According to PBEsol, an ordered alloy formed by replacing 1 out of every 16 Cu atoms with Al in Cu in Fm$\bar{3}$m, #225 (neutral Cu$_{15}$Al cell of space group Im-3m, uniaxial tension along [110], other stress components relaxed) (remark: not checked against measurements; earlier instabilities weren't tested) has an ideal tensile strength (first maximum of the true stress) of 5.23 GPa, an engineering strain corresponding to the ideal tensile strength of 7.5 % and a solute-induced relative change in the host's ideal strength in tension of -7.8 %.